Simulation summary

formula; space group; theory; avg. NN distance at the Ga site (4 neighbors) [Å]
AlGaPAs; Cm; r2SCAN; 2.406